First-principles data

Compound; Symmetry; Method; Remark; Result; observed
Tl₃GeTe₃; P-1; r2SCAN+rVV10; -; bulk elastic modulus 20 GPa; -
Sr₇Mg₁₆CrP₁₆; C2/m; r2SCANh; -; "highest magnetic moment on any atom 3.89 μ_B; saturation magnetisation μ_0M_s 0.05 T"; -
Sr8Cu7BeF32; Immm; r2SCAN+U; the magnetic order is undecided; total magnetic moment per atom 0.02 μB/atom; -
LiScS2; R-3m; hybrid DFT (HSE06); -; "calculated smallest direct gap 3.64 eV; theoretical density 2.71 g/cm3; energy above the lowest-energy combination of other phases -79 meV per atom"; -
CuIn5Te8; C2; DFT (r2SCAN); -; mean atomic volume 35.0 Å³/atom; -
AgCdInS₃; C222₁; r2SCAN+rVV10; -; calculated smallest direct gap 0.94 eV; -
Bi16HfSn15O56; R-3; hybrid DFT (HSE06); -; calculated VBM–CBM gap 3.77 eV; -
CrB-type PrNi; -; DFT (r2SCAN); -; E_f -0.23 eV atom⁻¹; formation enthalpy = -56.2 kJ/mol (298 K, high temperature calorimetry)